First-principles data

Crystal  Space group  Functional  Debye temperature ΘD from the average sound velocity [K]
CsScSe2  P-3m1  PBEsol  240.2